Task: estimate the harmonic transition-state theory on optB88-vdW//rev-vdW-DF2 result for the surface reaction Ru(CH<sub>2</sub>CHCHCH<sub>2</sub>)(CO)<sub>3</sub>_ads → Ru(CH<sub>2</sub>CHCHCH)(CO)<sub>3</sub>_ads + H_ads on Ru(0001) with 10.1 × 10¹⁴ cm⁻² of preadsorbed O (supercell area of 1.59 nm²) (remark: the same calculation in rev-vdW-DF2 missed its lab check on clean surfaces' barriers; may be too fast, as any rise to the separated fragments isn't counted).
Answer: log10 of the probability of reaction per impinging gas molecule at 300 °C, provided the layer does not block it -3.7

Task: estimate the harmonic transition-state theory on optB88-vdW//rev-vdW-DF2 result for the reaction HCOOH* → CHOH* + O* on Rh(111) precovered with 1.9 (EtCp) per nm² (1.57 nm² cell) (remark: the same calculation in rev-vdW-DF2 missed its lab check on clean surfaces' barriers; any barrier to entering the layer is left out).
Answer: log10 of the probability of reaction per impinging gas molecule at 300 °C, provided the layer does not block it -5.9

Task: estimate the harmonic transition-state theory on rev-vdW-DF2 result for O<sub>2</sub>* dissociation to 2 O* on Ir(211) pre-covered with 9.1 O atoms/nm² (supercell area of 1.09 nm²) (remark: this method missed its lab check on clean surfaces' barriers; the layer has a lower arrangement that the search missed; the layer rearranges into a higher form than its reference, and a lower one may exist; the search may have missed a lower arrangement of the layer; any barrier to entering the layer is left out).
Answer: log10 of the probability of reaction per impinging gas molecule at 300 °C, provided the layer does not block it 0.0

Task: estimate the harmonic transition-state theory on RPBE//rev-vdW-DF2 result for the TiSi<sub>2</sub>(111) surface reaction SiH<sub>3</sub>CH<sub>3</sub>* → SiH<sub>2</sub>CH<sub>3</sub>* + H* (C54 structure, Si-terminated slab, 8.8 at./nm² of preadsorbed Br) (supercell area of 1.36 nm²) (remark: the layer has a lower arrangement that the search missed; the surface itself rearranges; the search may have missed a lower arrangement of the layer; may include a further rebuilding of the surface; the layer is metastable).
Answer: log10 of the probability of reaction per impinging gas molecule at 300 °C, provided the layer does not block it -19.7

Task: estimate the harmonic transition-state theory on r2SCAN+rVV10//rev-vdW-DF2 result for the loss of one H atom from adsorbed HCOOH to the Mo(321) surface, leaving HCOO* and H*, at a N(CH<sub>3</sub>)<sub>2</sub> precoverage of 3.6 per nm² (supercell area of 1.11 nm²) (remark: the same calculation in rev-vdW-DF2 missed its lab check on clean surfaces' barriers; any barrier to entering the layer is left out).
Answer: log10 of the probability of reaction per impinging gas molecule at 300 °C, provided the layer does not block it 0.0

Task: estimate the harmonic transition-state theory on RPBE//rev-vdW-DF2 result for the reaction SiBr2* → SiBr* + Br* on Si-terminated NbSi2(10-12) precovered with 15.6 Si per nm² (1.53 nm² cell) (remark: the layer has a lower arrangement that the search missed; the surface itself rearranges; the layer is metastable).
Answer: reactive sticking coefficient at 300 °C (log10) 0.0

Task: estimate the harmonic transition-state theory on r2SCAN+rVV10//rev-vdW-DF2 result for the reaction AlH(CH3)2* → Al(CH3)2* + H* on Al/Sc-terminated Al3Sc(111) precovered with 8.6 Cl per nm² (1.16 nm² cell) (remark: the same calculation in rev-vdW-DF2 missed its lab check on clean surfaces' barriers; the saddle has no imaginary mode on a rigid slab; the layer rearranges into a higher form than its reference, and a lower one may exist; any barrier to entering the layer is left out).
Answer: log10 of the probability of reaction per impinging gas molecule at 300 °C, provided the layer does not block it 0.0

Q: What does harmonic transition-state theory on optB88-vdW//rev-vdW-DF2 give for the dissociation of adsorbed SiH<sub>3</sub>N(CH<sub>3</sub>)<sub>2</sub> into adsorbed SiH<sub>2</sub>N(CH<sub>3</sub>)<sub>2</sub> and H on the Cl-covered, Si-terminated TaSi<sub>2</sub>(10-12) surface (7.9 Cl nm⁻²) (supercell area of 1.53 nm²) (remark: the same calculation in rev-vdW-DF2 missed its lab check on clean surfaces' barriers; the layer has a lower arrangement that the search missed; the surface itself rearranges; the layer rearranges into a higher form than its reference, and a lower one may exist; may include a further rebuilding of the surface; any barrier to entering the layer is left out; may be too fast, as any rise to the separated fragments isn't counted)?
A: The log10 of the probability of reaction per impinging gas molecule at 300 °C, provided the layer does not block it is -2.7.

Q: What does harmonic transition-state theory on rev-vdW-DF2 give for the reaction Cu(P(CH3)3)(Cp)* → Cu(cyclo[CCHCHCHCH])(P(CH3)3)* + H* on Al-terminated θ-CuAl2(001) precovered with 2.7 CH3CH(CH2)CH3 per nm² (1.83 nm² cell) (remark: this method missed its lab check on clean surfaces' barriers; the barrier may be far too high, as the path may not begin at the reactant's lowest pose; the surface itself rearranges; the search may have missed a lower arrangement of the layer; may be too fast, as any rise to the separated fragments isn't counted)?
A: The log10 of the probability of reaction per impinging gas molecule at 300 °C, provided the layer does not block it is 0.0.

Q: What does harmonic transition-state theory on optB88-vdW//rev-vdW-DF2 give for the reaction IrCl(CO)3* → IrCl(CO)2* + CO* on Si-terminated IrSi(011) (axes b < a < c) precovered with 19.1 Ir per nm² (supercell area of 1.57 nm²) (remark: the same calculation in rev-vdW-DF2 missed its lab check on clean surfaces' barriers; may be too fast, as any rise to the separated fragments isn't counted)?
A: The reactive sticking coefficient at 300 °C (log10) is 0.0.

Q: What does harmonic transition-state theory on r2SCAN+rVV10//rev-vdW-DF2 give for the reaction Ni(CH2CHCH2)(Cp)* → Ni(Cp)* + CH2CHCH2* on Ni/Si-terminated NiSi(111) precovered with 2.6 N(CH3)2 per nm² (supercell area of 1.16 nm²) (remark: the same calculation in rev-vdW-DF2 missed its lab check on clean surfaces' barriers; the barrier may be too high, as the path starts above the reactants' lowest state; the layer rearranges into a higher form than its reference, and a lower one may exist; any barrier to entering the layer is left out; may be too fast, as any rise to the separated fragments isn't counted)?
A: The log10 of the probability of reaction per impinging gas molecule at 300 °C, provided the layer does not block it is -1.4.